Computed values

Crystal & Space group & Functional & Remark & Magnetic moment [μB per atom] \\
\hline
CaAgZn & C2/m & r²SCAN & - & 0.00 \\
Ga₂AsSe & P4/mmm & r²SCAN & - & 0.00 \\
Ti5InAl4 & P4/mmm & r²SCAN & - & 0.00 \\
Cs₂TiSe₄ & C2/m & r²SCAN+rVV10 & - & 0.00 \\
ZnV13O18 & P1 & r²SCAN+U & - & 0.00 \\
In₇Pb₂ & P3̄1m & r²SCAN & - & 0.00 \\
Pt₄B₃ & C2/c & r²SCAN & - & 0.00 \\
BiScS₃ & R3c & r²SCAN & - & 0.00 \\
ordered CdTe₀.₁₂₅Se₀.₈₇₅ & F4̄3m & HSE & - & 0.00 \\
SmZrSn & I4/mmm & r²SCAN & 4f moments left out & 0.55 \\
double perovskite La₂NiOsO₆ & - & r²SCAN & - & 0.00 \\
Sr₃CaTi₄O₁₂ & Pm & HSE & - & 0.00 \\